## trigonal ZnIr2Sn2 (10-11) (P-3m1, No. 164), t_film = 12.4 Å
SOGGA results
work function: 4.57 eV

## tetragonal Pt5AgSi (P4/mmm, No. 123), neutral H in an interstitial position (H_i), 28-atom cell, chemical potentials of the pure elements
r2SCAN results
formation energy: 0.18 eV

## Ga2TeS (P63mc), sheet, 1 layer
rVV10 results
remark: doubtful
ionization potential: 4.99 eV

## hexagonal La3RhPt2Sn3 (10-10) (P-62m, No. 189), t_film = 6.6 Å
PET-MAD-S 1.6 (machine-learned potential) results
surface energy: 1.11 J/m²

## rhombohedral HfAuN (R-3m, No. 166)
PBEsol results
shear modulus (Hill average): 48.35 GPa
Young's modulus (Hill average): 131.1 GPa
elastic constant C11: 219.1 GPa
elastic constant C12: 144.5 GPa
elastic constant C13: 108.7 GPa
elastic constant C33: 204.1 GPa

## monoclinic SrPO3F (001) (P21/c, No. 14), t_film = 3.4 Å
r2SCAN results
electron affinity: 1.37 eV

## trigonal Hf3TiBi2P2 (11-20) (P3m1, No. 156), t_film = 9.4 Å
PET-OMAD-S (machine-learned potential) results
surface energy: 1.53 J/m²

## monoclinic ZrNbNiSi2 (001) (C2/m, No. 12), t_film = 8.2 Å
optB88-vdW results
work function: 3.30 eV

## monoclinic SrCaPd6Ga (Cm, No. 8)
r2SCAN+rVV10 results
density of states within about 0.4 eV of the Fermi level: 0.342 states/eV per atom

## trigonal Zr6CoAs2 (P31m, No. 157), neutral B in an interstitial position (B_i), 27 atoms/cell
HSE06 results
density of states within about 0.4 eV of the Fermi level: 0.489 states/eV per atom

## Fe6Co3PtNi2 (P4/mmm), Zn substituting for Fe (site 2 of 3), 16.7% Zn
PBEsol results
lattice constant a: 2.854 Å
lattice constant c: 16.95 Å
mean distance from the doped site to its 12 nearest neighbours: 2.655 Å
change in volume per atom: 1.126 %

## Ag2Pt2AlGa (Pm)
HSE06 results
remark: doubtful: it includes the strain energy of another functional's geometry
energy of mixing from Ag4AlGa and Pt4AlGa in the Pmc21 structure: -86.76 meV/atom

## tetragonal Rb5NaO2Te (P4/mmm, No. 123), As replacing Te (AsTe), 1-in-4 replacement
PET-OMat-S (machine-learned potential) results
substitution energy: 2.64 eV

## orthorhombic V5Ni (010) (Cmmm, No. 65), t_film = 6.0 Å
MEAM (force field) results
surface energy: 2.24 J/m²

## wurtzite MgS (11-20), t_film = 6.0 Å
HSEsol results
ionization potential: 6.88 eV

## hexagonal Nb2CuC (P63/mmc, No. 194), neutral vacancy on the Nb sublattice (VNb), 32 atoms/cell
OFR2 results
density of states within about 0.4 eV of the Fermi level: 0.653 states/eV per atom

## Al2SiO5 (Pnnm), H substituting for O (site 4 of 4), 1 in 20
r2SCAN+D3(BJ) results
substitution energy: 7.63 eV

## orthorhombic Zr5Si2As (Fmmm, No. 69)
r2SCAN+rVV10 results
density of states within about 0.4 eV of the Fermi level: 0.765 states/eV per atom

## tetragonal Y4Ru3Ni (100) (I4/mmm, No. 139), t_film = 9.5 Å
HSE06 results
calculated band gap: 0.00 eV

## rhombohedral Mg4AuZn3 (R-3m, No. 166)
r2SCAN results
volume: 17.3 Å³ per atom

## KLaSiSe4 (P21), Ga substituting for Si, 1 in 4
HSE06 results
calculated widest gap near the Fermi level: 2.396 eV
calculated gap between filled and empty levels: 0.000 eV

## CsZn4As3 (P4/mmm)
HSE06 results
calculated widest gap near the Fermi level: 0.609 eV
calculated gap between filled and empty levels: 0.609 eV

## orthorhombic RuCo2Cu2Al5 (Amm2, No. 38)
r2SCAN results
density of states within about 0.4 eV of the Fermi level: 0.339 states/eV per atom
spin polarisation near the Fermi level: -20.58 %
shear modulus (Hill average): 93.74 GPa
Young's modulus (Hill average): 235.1 GPa
largest spin moment on one atom: 1.128 μB
Poisson's ratio (Hill average): 0.254

## triclinic In6AlGaSe6S2 (P1, No. 1)
r2SCAN+D3(BJ) results
volume: 27.5 Å³ per atom

## monoclinic Cd5HgO6 (C2/m, No. 12), Ga replacing Cd (GaCd) (site 2 of 3), 1-in-15 replacement
HISS results
density of states within about 0.4 eV of the Fermi level: 0.034 states/eV per atom

## tetragonal CoPt2 (I41/amd, No. 141)
r2SCAN+rVV10 results
density of states within about 0.4 eV of the Fermi level: 0.797 states/eV per atom
spin polarisation near the Fermi level: -40.69 %
largest spin moment on one atom: 2.283 μB

## cubic ZrIrCuAl (110) (F-43m, No. 216), t_film = 4.4 Å
HSE06 results
remark: doubtful: it includes the strain energy of another functional's geometry
surface energy: 1.66 J/m²

## B1 USb, neutral vacancy on the U sublattice (VU), 32-site supercell, μ_Sb at the Sb-rich limit
SevenNet-l3i5 (machine-learned potential) results
formation energy: 0.62 eV

## trigonal LaPtSbO6 (11-20) (P312, No. 149), t_film = 7.9 Å
r2SCAN+rVV10 results
remark: doubtful: it includes the strain energy of another functional's geometry
surface energy: 1.79 J/m²

## orthorhombic RuPd5GeSi2 (Amm2, No. 38)
HSE06 results
density of states within about 0.4 eV of the Fermi level: 0.360 states/eV per atom

## monoclinic Co5Pt7 (Cm, No. 8), neutral Pt-on-Co antisite defect (PtCo) (site 3 of 5), 36 atoms/cell
PBEsol results
mean outward shift of the defect site's first shell of neighbours: 0.042 Å
largest shift of a host atom: 0.076 Å

## Pt4Cu5Al (P-1)
r2SCAN results
calculated band gap: 0.00 eV